{"compound": "(001) PtSbI surface", "space_group": "Pmmn", "method": "r²SCAN+rVV10", "γ_surf [J/m²]": 0.15}
{"compound": "(102) Sn2Ni2NbSc surface", "space_group": "I-42d", "system": "non-spin-polarized", "method": "r²SCAN", "γ_surf [J/m²]": 1.98}
{"compound": "Nb4Sr5O15", "space_group": "P-3c1", "method": "r²SCAN", "O vacancy formation energy E_vac at the surface [eV]": 5.37}
{"compound": "AlCu3Ni4", "space_group": "I4/mmm", "method": "r²SCAN", "current spin polarization (I_maj − I_min)/(I_maj + I_min) [%]": 0.00, "smallest principal plasma frequency [eV]": 4.39, "free-carrier plasma frequency along the direction where it is highest [eV]": 4.50, "resistivity scaling figure of merit ρ_0 × λ [10⁻¹⁶ Ω m²]": 11.2, "resistivity × electron MFP, best axis [10⁻¹⁶ Ω m²]": 10.9, "ρ × λ (worst-case axis) [10⁻¹⁶ Ω m²]": 11.8}
{"compound": "Ga2GeSe", "space_group": "I-42d", "method": "DD-r²SCANH with spin-orbit coupling", "difference between the lowest direct and fundamental band gaps (E_dir − E_g) in DD-r2SCANH [eV]": 0.00}
{"compound": "(101) PtLuSi surface", "space_group": "Pnma", "method": "RPBE", "hydrogen adsorption energy calculated with the RPBE functional [eV]": -0.38, "sulfur adsorption energy calculated with the RPBE functional [eV]": -1.97, "DFT-RPBE ΔΔE_ads(H − S) [eV]": 1.59}
{"compound": "Ti16Zn16O47Se", "space_group": "P1", "method": "r²SCANh", "theoretical energy band gap [eV]": 3.04}
{"compound": "Cu2In2TeS3", "space_group": "C2", "system": "neutral In vacancy", "method": "r²SCAN", "change in total supercell magnetisation on introducing a vacancy [μB]": 0.00}
{"compound": "InB3O6", "space_group": "C2", "method": "HSE", "theoretical energy band gap [eV]": 5.27}
{"compound": "ScVSi", "space_group": "P4/nmm", "method": "r²SCAN", "remark": "the magnetic order is undecided", "net magnetization [μB per atom]": 0.20}
{"compound": "Ti3Al", "space_group": "P63/mmc", "system": "(0001) surface", "method": "RPBE", "remark": "on (0001), with the saddle 0.28 eV below the gas", "activation barrier E_a for dissociating gaseous H2O on the surface, calculated with the RPBE functional [eV]": 0.00}
{"compound": "CsBi2CuS4", "space_group": "Cmc21", "method": "r²SCAN", "crystal density [g/cc]": 5.71, "ΔE vs. competing phases [meV atom⁻¹]": 10, "cohesive energy E_c [eV per atom]": 3.26}